Simulation summary

We ran PBE on FeZnSSe (Cm) (+2.4% biaxial strain in the (001) plane, other dimensions held) and found that its mean distance to the closest neighbouring atom is 2.391 Å, its distance from sulfur to the closest atom in its first coordination shell is 2.350 Å and its largest S–ligand distance in the first coordination shell is 2.398 Å.

We ran PBEsol on cubic lead titanate (Pm-3m, no. 221) (on the lattice of BaTiO3) and found that its mean distance to the closest neighbouring atom is 2.157 Å and its average of the 12 shortest interatomic distances from the Pb site is 2.817 Å.

When YInGa2N4 (Pmmm) (on the lattice of YInAl2N4) is calculated with PBEsol, the mean distance to the closest neighbouring atom is 2.223 Å and the average of the 6 shortest interatomic distances from the Ga site is 2.244 Å.

We ran PBE on cubic LiAg2Ge (Fm-3m, no. 225) (on the lattice of LiAg2In) and found that its mean distance to the closest neighbouring atom is 2.876 Å and its average of the 8 shortest interatomic distances from the Ge site is 2.876 Å.

We ran PBE on trigonal ordered In0.5Ga0.5As (P3m1, no. 156) (-1.5% biaxial strain in the (0001) plane, other dimensions held) and found that its mean distance to the closest neighbouring atom is 2.521 Å, its distance from arsenic to the closest atom in its first coordination shell is 2.480 Å and its largest As–ligand distance in the first coordination shell is 2.664 Å.

When a two-dimensional structure of TiSe2 (titanium diselenide) is calculated with PBEsol, the mean distance to the closest neighbouring atom is 2.534 Å, the vertical height h between the lowest and highest atoms is 3.115 Å, the length of lattice vector a is 3.462 Å and the average of the 6 shortest interatomic distances from the Ti site is 2.534 Å.

When zeta phase FeZn13 (+1.5% biaxial strain in the (001) plane, other dimensions held) is calculated with r2SCAN, the mean distance to the closest neighbouring atom is 2.553 Å, the distance from iron to the closest atom in its first coordination shell is 2.514 Å and the largest Fe–ligand distance in the first coordination shell is 2.588 Å.

We ran PBEsol on a two-dimensional structure of CdGeI6 (+0.8% biaxial strain in its plane) and found that its mean distance to the closest neighbouring atom is 2.780 Å, its vertical height h between the lowest and highest atoms is 3.263 Å, its distance from iodine to the closest atom in its first coordination shell is 2.757 Å and its largest I–ligand distance in the first coordination shell is 2.948 Å.

We ran PBE on SnGeSi2O8 (C2) (+2% uniaxial strain along [100], other dimensions held) and found that its mean distance to the closest neighbouring atom is 1.683 Å, its distance from oxygen to the closest atom in its first coordination shell is 1.646 Å and its largest O–ligand distance in the first coordination shell is 1.771 Å.

When B2 RuAl (Pm-3m) (+2.4% biaxial strain in the (001) plane, other dimensions held) is calculated with r2SCAN, the mean distance to the closest neighbouring atom is 2.624 Å, the distance from ruthenium to the closest atom in its first coordination shell is 2.624 Å and the largest Ru–ligand distance in the first coordination shell is 2.624 Å.

We ran PBEsol on trigonal ordered GaP0.5As0.5 (P3m1, no. 156) (+1.5% shear strain between [11-20] and [1-100]) and found that its mean distance to the closest neighbouring atom is 2.380 Å, its distance from gallium to the closest atom in its first coordination shell is 2.365 Å and its largest Ga–ligand distance in the first coordination shell is 2.454 Å.

We ran PBE on hexagonal Fe2PBi (P-6m2, no. 187) (at 2.5 GPa) and found that its mean distance to the closest neighbouring atom is 2.402 Å.

We ran PBE+D3(BJ) on monoclinic VPtTe4 (P2/m, no. 10) (-2.4% uniaxial strain along [100], other dimensions held) and found that its mean distance to the closest neighbouring atom is 2.682 Å, its distance from tellurium to the closest atom in its first coordination shell is 2.668 Å and its largest Te–ligand distance in the first coordination shell is 2.732 Å.

We ran PBE on tetragonal ordered Hf0.5Zr0.5O2 (I-4m2, no. 119) (on the lattice of HfTiO4) and found that its mean distance to the closest neighbouring atom is 2.005 Å and its average of the 6 shortest interatomic distances from the Zr site is 2.043 Å.

When orthorhombic La-123 (+1.6% biaxial strain in the (001) plane, other dimensions held) is calculated with PBEsol, the mean distance to the closest neighbouring atom is 2.121 Å, the distance from oxygen to the closest atom in its first coordination shell is 1.854 Å and the largest O–ligand distance in the first coordination shell is 2.005 Å.

When a two-dimensional structure of ordered W0.5Mo0.5STe (+3% biaxial strain in its plane) is calculated with r2SCAN, the mean distance to the closest neighbouring atom is 2.523 Å, the vertical height h between the lowest and highest atoms is 3.569 Å, the distance from molybdenum to the closest atom in its first coordination shell is 2.459 Å and the largest Mo–ligand distance in the first coordination shell is 2.758 Å.